formula, case, functional, remark, In 3d binding energy relative to the average for indium in the defect-free film [eV]
low-density a-InGaZnO4 model with ρ = 5.53 g·cm⁻³, "In atom (with a share of the trapped electrons; neighbours O at 2.09, 2.11, 2.23 and 2.39 Å; nearest metal In at 2.87 Å; 3.2 Å from the defect) at interstitial H (charge -1; as a hydroxyl; nearest metals Ga at 2.3 Å, Zn at 2.6 Å, In at 2.8 Å, In at 2.8 Å and Zn at 2.9 Å)", r2SCAN ΔSCF, "not checked against measurements; a learned potential made the glass; it may ionize in a larger cell; metals trap two of the electrons, and in HSE06 such forms are almost never as stable as charge +1; includes a lasting rearrangement of the glass; without the cell's charged background, about 0.2 eV higher per unit of positive charge", -0.56